DFT results

| compound | system | theory | valence band maximum below the vacuum level [eV] |
|---|---|---|---|
| ZrW2O8 | 2D sheet | HSE06 hybrid DFT | 10.12 |